First-principles data

interstitial H atom in the vicinity of the a-Al2O3/a-InGa3Zn2O8 interface, d = 5.5 Å from interface 2 into a-InGa3Zn2O8, bonding: 1 O (q = +1), 2 Ga (q = -1), EF = VBM of a-InGa3Zn2O8, reference: molecular H2 by HSE06 (remark: one site in one model; not checked against measurements) -> formation energy (charge +1) -3.38 eV, formation energy (charge 0) 2.31 eV, formation energy (charge -1) 3.86 eV
Si2N• center near the Si3N4/Si(001) interface, 4.1 Å into the amorphous Si3N4 from interface 2, total charge 0, reaction: N• + H2 → N-H + H by RPBE (remark: one path at one site in one model; the start was held apart, and is no minimum; the H2 is bound to the site; the released atom ends up bonded, not free; a carrier stays in the bands, so the reacting atoms have another charge; not checked against measurements) -> reaction energy (final less initial state) -0.82 eV
HF2⁻-mediated Ge–Si bond scission in the SiGe model cluster Ge(GeH3)(SiH3)(OH)-SiH3 in water, direct reaction in 1 M etchant without forming an adduct, 3 extra explicit solvent waters by ωB97M-V/C-PCM//B3LYP-D4 (remark: this method missed its lab check) -> Gibbs energy of the reactant complex relative to the separated reactants (25 °C) 21.7 kJ/mol, Gibbs energy of the intermediate relative to the separated reactants (with the bond broken and a new group on the center, 25 °C) 137.5 kJ/mol, Gibbs energy of the second transition state relative to the separated reactants (3 H transfers, 25 °C) 146.5 kJ/mol, Gibbs energy of the product complex relative to the separated reactants (25 °C) -3.7 kJ/mol
Si, Te-vacancy complex, spin-polarized, total moment 2 μB at charge state 0 and 1 μB at charge state -1 by r2SCAN + one-dimensional multiphonon theory with HSE06 coupling (remark: the spin is unsure; such values missed their lab check badly, and real capture can be far faster) -> direct multiphonon capture cross-section at 300 K (electron capture at charge 0) 9.9e-16 cm²